When CdHg<sub>3</sub>S<sub>4</sub> in Pm-3m, #221 is calculated with WC (remark: doubtful: the cell and its end members may not have kept one structure), the energy of mixing from CdS and HgS in the Fm-3m structure is 4.016 meV/atom.
We ran RPA@r2SCAN on CdHgS<sub>2</sub> in P4/mmm, #123 and found that its energy of mixing from CdS and HgS in the Fm-3m structure is 10.74 meV/atom.